With LAK, we obtain for Sr2Pd4As3Bi [P-4m2, No. 115] a DOS near EF (about ±0.2 eV) of 0.472 states/eV per atom.

With r2SCAN+D3(BJ), we obtain for thiourea (CH4N2S) phase VI [Pnma, No. 62] (at p = 2 GPa) a harmonic mean of the directional hole effective masses of 1.708 m_e.